A neutral Ba vacancy (next to 3 Ag) in Ba8AuAg3 (R-3m) (24-atom cell, from the pure elements) was studied in PET-MAD-S 1.6 (machine-learned potential), where its defect formation enthalpy ΔH_f equals 1.41 eV. the gold copper fluoride AuCuF6 (#14) was studied in SevenNet-0 (machine-learned potential), where its atomic volume equals 13.6 Å^3/atom. Within HISS+SOC, TiTaZnC (R3m) is found to have an electronic DOS in a window of about ±0.2 eV centered on the Fermi energy of 0.397 states/eV per atom and a ⟨v_F⟩ of 4.316 10⁵ m/s. Within HSE06 hybrid DFT, intermetallic Ti3Ni (#63) (remark: doubtful: it includes the strain energy of another functional's geometry) is found to have a formation energy per atom of -0.12 eV/atom. A neutral vacant gold site (next to 1 Au, 4 Cu, 4 Sb and 1 Sn) in gold copper tin antimonide Au2Cu2SnSb (#107) (30 atoms per supercell, pure elements as reference) was studied in DFT (PBEsol), where its defect formation enthalpy ΔH_f equals 0.74 eV. Within r²SCAN+rVV10, a bismuth-on-molybdenum substitution (site 2 of 3) in Mo2Se3Te (#44) (with 25% bismuth) is found to have a unit-cell edge length a of 3.486 angstrom, a unit-cell parameter b of 26.35 angstrom, a unit cell dimension c of 6.308 angstrom, a mean dopant-site bond length (CN = 6) of 2.833 angstrom and a relative variation of the volume per atom of 9.429 %. the copper rhodium fluoride CuRhF6 (#163) was studied in SCAN0, where its theoretical max. energy gap near E_F equals 2.900 eV and its largest local spin magnetic moment μ_spin equals 1.250 μB. The (100) surface of In2PAs (Pca21) (10.9 Å film) was studied in AM05, where its VBM depth below vacuum equals 4.80 eV.